formula, space group, system, theory, remark, result
gurimite (Ba3V2O8), -, "calcium-on-barium substitution (6-fold site), 16.7% Ca", hybrid DFT (HSE06), -, "lattice constant a 5.754 Å; unit cell dimension c 20.98 Å; doped-site bond distance d_avg, averaged over the 6 nearest neighbours 2.558 Å; volume change per atom -2.676 %"
monoclinic CuWO4, P2_1/c, -, DFT (r2SCAN), not the ground state, lattice constant a 5.367 Å; b-axis length 4.641 Å; unit cell dimension c 5.605 Å
rhombohedral BaAg8Te6, R-3, -, DFT-PBEsol, -, lattice constant a 7.535 Å; unit cell dimension c 24.86 Å
cubic Pt7Cu, Fm-3m, "germanium-on-copper substitution, 1 in 4", DFT (r2SCAN), -, "lattice constant a 7.822 Å; doped-site bond distance d_avg, averaged over the 12 nearest neighbours 2.778 Å; volume change per atom 0.621 %"
orthorhombic Ca5Bi3O, Fmmm, -, DFT-PBEsol, -, lattice constant a 11.70 Å; b-axis length 11.77 Å; unit cell dimension c 14.47 Å
monoclinic NbCo, P2/m, -, DFT (r2SCAN), -, lattice constant a 4.647 Å; b-axis length 2.746 Å; unit cell dimension c 6.795 Å; density ρ 9.084 g cm⁻³; mean distance to the closest neighbouring atom 2.584 Å; average distance d_avg from Co to the 12 nearest atoms 2.695 Å
tetragonal ZrPt5Sb, P4/mmm, -, DFT (r2SCAN), -, lattice constant a 4.021 Å; unit cell dimension c 7.672 Å
monoclinic Rb2MoO4, C2/m, "nitrogen-on-oxygen substitution (site 1 of 3), 1 in 16", DFT (r2SCAN), -, lattice constant a 12.84 Å; b-axis length 6.294 Å; unit cell dimension c 7.871 Å; mean shortest interatomic distance from the doping site 1.849 Å; volume change per atom 0.882 %